* aqueous conversion of [Ni(C3H6NO3)(H2O)4]⁺ (octahedral, triplet, ligand bound by 1 amine N and 1 carboxyl O, protonated at alcohol O) to [Ni(C3H6NO3)(H2O)3]⁺ (octahedral, triplet, ligand bound by 1 alcohol OH, 1 amine N and 1 carboxyl O, protonated at coordinated alcohol O), balanced by liquid water; ligand, in any protonation state: L-serinate: ωB97M-V/SMD//B3LYP-D4 with no outer waters (remark: not checked against measurements) standard Gibbs free energy change at 25 °C -2.5 kJ/mol
* melt-quenched amorphous InGaZnO₄ (quench rate 3 K/ps), In atom (bonded to 5 O at 2.07 to 2.21 Å), quenched, defect-free, sample ID 3: r2SCAN with semicore states (remark: such values missed their lab check, which had only other elements; a learned potential made the glass) indium-115 quadrupolar coupling C_Q 243 MHz
* electron-attachment-induced cleavage of vapor-phase BOF₂ into neutral BOF and the atomic fluorine anion: PBE0-D3(BJ)//ωB97X-D3(BJ) (remark: not checked against measurements) reaction threshold energy from thermochemistry at 0 K 0.00 eV
* Pca2₁ Hf₀.₅Zr₀.₅O₂ with 12.5% Yb on cation sites, compensated by vacancies on 3.12% of O sites, zero external stress, one Hf₁₄Zr₁₄Yb₄O₆₂ SQS supercell, one domain, index 1 for the long axis and 3 for the polar axis, pointing along P relative to fluorite: LDA (remark: not checked against measurements) piezoelectric tensor component d31 4.9 pm/V, piezoelectric tensor component d32 -3.9 pm/V, piezoelectric tensor component d15 5.1 pm/V, piezoelectric tensor component d24 14.8 pm/V
* Pca2₁ Hf₀.₅Zr₀.₅O₂ with 6.25% Al on cation sites, compensated by vacancies on 1.56% of O sites, (111) layer under equibiaxial strain of +2%, one Hf₁₅Zr₁₅Al₂O₆₃ special quasi-random cell, domain-wall-free switching with interchange of spacer and polar sublayers: r2SCAN+rVV10 (remark: this method missed its lab check; the saddle didn't fully converge; another path to the same state is lower; real films switch at far lower fields) intrinsic switching field from the maximum slope of the energy path, forward 10.5 MV/cm, backward-switching intrinsic E_c, from the steepest gradient of the energy–polarization path 6.6 MV/cm
* β-Si3N4 (P63/m), vacancy of N, on the N site with 3 Si neighbours at a mean 1.73 Å, net spin 0 μB at charge +1 and 1 μB at charge 0: r²SCAN ΔQ (+1/0) 2.31 amu^½ Å, peak atomic displacement for the +1/0 charge-state pair 0.23 angstrom
* gas-phase reaction Zr(iBu)Cl3 → ZrHCl3 + Me2C=CH2: ωB97M-V//PBE0-D3(BJ) (remark: not checked against measurements) ΔH_rxn at 298 K 123.7 kJ/mol, G(products) − G(reactants) at 298 K and 1 bar 73 kJ/mol, G(products) − G(reactants) at 500 K and 1 bar 36 kJ/mol, G(products) − G(reactants) at 700 K and 1 bar 0.0 kJ/mol
* adsorbed SiCl₄ on a hydroxylated rutile SnO₂(110) slab with 4.7 terminal OH and 4.7 bridging OH per square nanometre, molecular adsorption, coverage 0.78 nm⁻²: RPBE-D3//r2SCAN+rVV10 (remark: not checked against measurements; depends on the slab's thickness) E_ad (negative values indicate attraction to the surface) -0.40 eV
* rutile TiO2 (P42/mnm), Mg on Ti's site: r2SCAN with HSE06 band edges (remark: a further charge may be stable) upper limit of the stable charge-state range 0.00 e, minimum stable charge state -2 e
* interstitial C at the asymmetric 53° grain boundary (12 -10 -2 3)/(-4 -6 10 13) in hcp Ru, stability rank 50 (of 123 sites, from the most stable down) by ML interatomic potential, 0.77 solute atoms per nm² of area: RPBE (remark: not checked against measurements) energy change on moving the solute from its most stable site in bulk Ru to this site (negative if bound) -0.35 eV
* amorphous HfO2 with 6.7 F per nm², ligand transfer F* + Hhfac → hfac* + HF, which hands hfac to a top Hf atom (originally bonded to 5 F and 1 O), 1.19 nm² cell: r2SCAN+rVV10 (remark: not checked against measurements; one patch of a glass that a learned potential made; the surface is metastable, as it has a lower form) adsorption energy E_ads prior to reaction, with negative values for exothermic adsorption -1.42 eV, energy change of reaction, separated reactants to products after desorption -0.45 eV, reaction energy before product desorption, relative to the separated reactants -0.44 eV, E_des of the gaseous product -0.01 eV, ΔE_r between separated reactants and separated products, surface in its lowest-lying structure found -0.56 eV
* adsorbate-free (101̄0) surface of wurtzite-type ZnO, reaction WF6 → WF5* + F* (dissociative adsorption), in-plane supercell area 1.34 nm²: ωB97M-V//r2SCAN+rVV10 (remark: not checked against measurements) E_ads of the unreacted molecule (negative = bound) -2.26 eV, reaction energy from separated reactants to product -2.02 eV
* *CH₃NHCH₂ → *CH₃NHCH + *H over Mo(110): rev-vdW-DF2 (remark: not checked against measurements) energy of reaction with all species adsorbed separately -0.38 eV
* half-Heusler MgCuBi, r2SCAN-optimized geometry: r2SCAN+SOC average Fermi velocity 7.38 ×10⁵ m/s
* isolated neutral Ne–Tc atom pair, lowest electronic state found, positive when Tc carries the partial positive charge: scalar-relativistic r2SCAN dipole moment μ at an interatomic distance of 1.1 Å -2.90 D, dipole moment μ at an interatomic distance of 1.2 Å -2.66 D, dipole moment μ at an interatomic distance of 1.3 Å -2.18 D, dipole moment μ at an interatomic distance of 1.4 Å -1.74 D, dipole moment μ at an interatomic distance of 1.5 Å -1.37 D, dipole moment μ at an interatomic distance of 1.6 Å -1.07 D
* the reaction CH3CN* → CH2CN* + H* on Ni/Si-terminated NiSi(111): RPBE//rev-vdW-DF2 activation energy from the adsorbed reactant 1.20 eV, E_TS relative to the gas-phase reactant 0.32 eV